{"compound": "ordered NiGe₀.₂₅Si₀.₇₅", "space_group": "Pm, No. 6", "system": "applied [001]–[100] shear of +1.12%", "method": "PBE", "average nearest-neighbor distance [Å]": 2.304, "shortest Si–neighbor distance in the first coordination shell [Å]": 2.282, "d_max from Si to its first coordination shell [Å]": 2.757}
{"compound": "TiTa7Al2C6", "space_group": "P3m1", "method": "AM05", "DOS within ~0.4 eV of EF [states/eV per atom]": 0.253}
{"compound": "GePdPt₇Si₇", "space_group": "Pm, No. 6", "system": "ε_biax = +2% in the (001) plane", "method": "PBEsol", "cell length a [Å]": 5.713, "lattice constant b [Å]": 3.665, "c [Å]": 11.70, "crystallographic density Dx [g/cm3]": 11.80, "average nearest-neighbor distance [Å]": 2.433, "shortest Si–neighbor distance in the first coordination shell [Å]": 2.410}
{"compound": "Cs₃NbO₈", "space_group": "I4̄2m, No. 121", "method": "r2SCAN", "effective mass of electrons [m_e]": 2.17}
{"compound": "ordered Sn₀.₅Si₀.₅O₂", "space_group": "P4̄2₁m, No. 113", "method": "LAK", "formation energy [eV per atom]": -2.32}
{"compound": "ordered Cs₀.₂₅Rb₀.₇₅Cl₀.₅Br₀.₅", "space_group": "I4/mmm, No. 139", "method": "SevenNet-0 (machine-learned potential)", "lowest zone-centre optic mode frequency (negative when imaginary) [cm⁻¹]": 20.57}
{"compound": "In2PAs", "space_group": "R3m", "method": "PBE", "average volume per atom [Å³ per atom]": 28.0}
{"compound": "ordered Sc₀.₅In₀.₅N", "space_group": "R3̄m, No. 166", "system": "ε_biax = -1.6% in the (0001) plane", "method": "r2SCAN", "computed Eg (direct) [eV]": 3.182}
{"compound": "tetragonal perovskite HfO₃Sr", "method": "SevenNet-0 (machine-learned potential)", "average volume per atom [Å³ per atom]": 13.9}
{"compound": "AgFe₅Ni₄Pt₂", "space_group": "Pmm2, No. 25", "method": "TPSS", "remark": "doubtful: it includes the strain energy of another functional's geometry", "formation energy [eV per atom]": -0.02}
{"compound": "GeTiO4", "space_group": "P312", "system": "-1% biaxial strain in the (0001) plane", "method": "r2SCAN", "energy relative to the unstrained structure [meV/atom]": 0.570, "mean in-plane stress (negative in compression) [GPa]": -0.192}
{"compound": "Sc2CoSiN4", "space_group": "P-6m2", "method": "SevenNet-l3i5 (machine-learned potential)", "average volume per atom [Å³ per atom]": 11.3}
{"compound": "IrRu₃", "space_group": "Pmm2, No. 25", "method": "PBE", "d_max from Ir to its first coordination shell [Å]": 2.732}
{"compound": "InGaAl2Se6", "space_group": "R3", "method": "PBE", "computed Eg (direct) [eV]": 0.380}
{"compound": "GeMgO₃ ilmenite", "method": "r²SCAN+D3(BJ)", "Hill shear modulus [GPa]": 110.8, "Young's modulus (Voigt–Reuss–Hill average) [GPa]": 279.1, "second-order elastic constant C11 [GPa]": 390.0, "second-order elastic constant C12 [GPa]": 147.7, "second-order elastic constant C13 [GPa]": 90.34}
{"compound": "ScAuGe", "space_group": "P63mc", "system": "+2% biaxial strain in the (11-20) plane", "method": "PBEsol", "remark": "doubtful: the average over energy may be far from the value at the Fermi level itself, and can even change the other way", "DOS within ~0.2 eV of EF [states/eV per atom]": 0.317}